First-principles data

Compound; Space group; Case; Theory; Ionization potential [eV]
LiBeBO3; P-1; (010) face, t_film = 11.9 Å; HSE06@PBE; 7.47
Pb3SeTe2; P-3m1; (10-10) face, t_film = 15.5 Å; LDA; 4.75